* LiTl3Mo2O8 (space group P63mc, #186): DFT (r2SCAN) static dielectric constant 23.9
* LuCuS2 (space group Pnma, #62): DFT (r2SCAN) phonon cutoff frequency 372 cm^-1, maximum ωLO(Γ) 372 cm^-1, ⟨ωph⟩ 178 cm^-1, Debye temperature θD from the average phonon frequency 341 K, largest phonon band gap 43 cm^-1, zero-point vibrational energy (ZPVE) 33.1 meV atom⁻¹
* Ba4Co3NbO12 (space group P1, #1): r2SCAN+U mean phonon frequency ⟨ω⟩ for Ba atoms 107 cm^-1, mean phonon frequency ⟨ω⟩ for Co atoms 335 cm^-1, mean phonon frequency ⟨ω⟩ for Nb atoms 252 cm^-1, mean phonon frequency ⟨ω⟩ for O atoms 414 cm^-1
* monoclinic Li2Fe(SO4)2: r2SCAN+U and HSE06 ν of the strongest IR band 1103 cm^-1, IR intensity of the most intense mode 1905 km/mol, sum of infrared (IR) band intensities 7988 km/mol, highest polar LO phonon frequency 1249 cm^-1
* ZnC2S2O6F6 (space group R-3, #148): r2SCAN+rVV10 C–F nearest-neighbor distance 1.33 angstrom, S–O nearest-neighbor distance 1.46 angstrom, Zn–O nearest-neighbor distance 2.07 angstrom
* BaLa4Cu4FeO13 (space group P4/m): r2SCAN+U (remark: without LO-TO splitting) highest optical phonon frequency at Γ 666 cm^-1
* CsIO3 (space group R3m, #160): DFT (r2SCAN) u_rms of Cs along c at 298 K 0.138 angstrom, square root of the mean-square displacement (MSD) of Cs along an axis normal to c at 298 K 0.138 angstrom, u_rms of I along c at 298 K 0.104 angstrom, square root of the mean-square displacement (MSD) of I along an axis normal to c at 298 K 0.112 angstrom, u_rms of O along c at 298 K 0.154 angstrom, square root of the mean-square displacement (MSD) of O along an axis normal to c at 298 K 0.155 angstrom
* EuSnF7 (space group P21, #4): DFT (r2SCAN) (remark: without LO-TO splitting) highest optical phonon frequency at Γ 629 cm^-1
* clinoenstatite (MgSiO3) (space group P21/c, #14), n-type conduction: HSE06 + SOC Seebeck coefficient at 900 K and a carrier concentration of 1e+18 cm⁻³ -529 μV K⁻¹, Seebeck coefficient at 900 K and a carrier concentration of 1e+19 cm⁻³ -332 μV K⁻¹, Seebeck coefficient at 900 K and a carrier concentration of 1e+20 cm⁻³ -152 μV K⁻¹
* MgAl2 (space group I41/amd): DFT (r2SCAN) resistivity ρa at T = 300 K 5.5 μΩ-cm, ρ (I ∥ c) at 300 K 6.5 μΩ-cm
* alpha-As2Te3, n-type conduction: HSE06 + SOC peak relaxation-time-normalized power factor at 300 K 9.2 ×10¹⁰ W/(m K² s), peak relaxation-time-normalized power factor at 600 K 27 ×10¹⁰ W/(m K² s), peak relaxation-time-normalized power factor at 900 K 53 ×10¹⁰ W/(m K² s)
* BiGa2Al(BO3)4 (space group C2, #5): DFT (r2SCAN) highest polar LO phonon frequency 1441 cm^-1
* Cu2HgSiTeS3 (space group Cm): DFT (r2SCAN) (remark: without LO-TO splitting) highest optical phonon frequency at Γ 481 cm^-1
* TaRu3 (space group P-6m2): DFT (r2SCAN) linear strain along a (%) per 1% increase in volume 0.35, percent expansion of the c axis for 1% volume expansion 0.31
* GaAl7N8 (space group Cm, #8): DFT (r2SCAN) largest linear electro-optic coefficient 2.07 pm/V, maximum n³r 19.5 pm/V, largest electro-optic n³r normalised to the permittivity along the field 2.11 pm/V
* Y2Au (space group Pnma, #62): DFT (r2SCAN) rms Fermi velocity √⟨v_F²⟩ 0.26 ×10⁶ m/s, logarithmic moment ωln of the Eliashberg function 10 meV, root-mean-square phonon energy ħω_2 weighted by electron–phonon coupling 13 meV, λ⟨ω²⟩ 72 meV², energy below which phonons contribute 50% of the EPC constant λ 11 meV, energy of the highest-frequency phonon mode 22 meV